With HSE06 on r²SCAN+rVV10 geometries, we obtain for m-Hf0.5Zr0.5O2 (space group P21/c) with substitutional Ta at 6.25% of cation sites and N at 3.12% of anion sites (stress-free, one quasi-random Hf15Zr15Ta2O62N2 cell) (remark: not checked against measurements) an energy relative to the polar o-phase (Pca2_1) of -73.3 meV per formula unit. Calculations on monoclinic ZrO2 (P21/c) alloyed with Ti at 3.12% of the metal sites (stress-free, one quasi-random Zr31TiO64 cell) with r2SCAN (remark: not checked against measurements) yield an energy relative to the polar o-phase (Pca2_1) of -51.3 meV per formula unit. Calculations on P42/nmc tetragonal HfO2, Mg on 6.25% of cation sites, compensating O vacancies on 3.12% of O sites (stress-free, one quasi-random Hf30Mg2O62 cell) with PBEsol (remark: the same calculation in r2SCAN+rVV10 missed its lab check; the tetragonal cell is distorted, and is tetragonal only on average) yield an energy relative to the polar o-phase (Pca2_1) of 11.9 meV per formula unit. With r2SCAN, we obtain for antipolar orthorhombic (Pbca) ZrO2 with Y on 6.25% of the cation sites and compensating vacancies on 1.56% of the O sites, with the dopants filling adjacent cation planes in turn, normal to the polar phase's c axis (stress-free, Zr30Y2O63 cell) (remark: not checked against measurements) an energy relative to the polar o-phase (Pca2_1) of -8.0 meV per formula unit. Calculations on the tetragonal polymorph of ZrO2 (P42/nmc) with tellurium replacing 6.25% of the host cations (stress-free, one quasi-random Zr30Te2O64 cell) with r2SCAN (remark: the same calculation in r2SCAN+rVV10 missed its lab check) yield an energy relative to the polar o-phase (Pca2_1) of 48.5 meV per formula unit. With LDA, we obtain for antipolar Pbca Hf0.5Zr0.5O2 co-doped with 6.25% Y and 6.25% Ga on the cation sublattice and charge-compensated by 3.12% vacancies on the O sublattice (stress-free, one quasi-random Hf14Zr14Y2Ga2O62 cell) (remark: not checked against measurements) an energy relative to the polar o-phase (Pca2_1) of 3.4 meV per formula unit. Calculations on Zr-doped antipolar orthorhombic HfO2 (Pbca, 50% cation substitution, dopants filling neighboring cation planes one after another, planes normal to the polar-phase b axis) (stress-free, Hf16Zr16O64 cell) with r²SCAN+rVV10 (remark: not checked against measurements) yield an energy relative to the polar o-phase (Pca2_1) of -16.6 meV per formula unit.